Computed values

FeSrCaBaO6 (space group I-4)
functional: r2SCAN
remark: doubtful
alloy formation enthalpy from the I4/m parent compounds Ba2SrFeO6 and Ca2SrFeO6: 27.32 meV per atom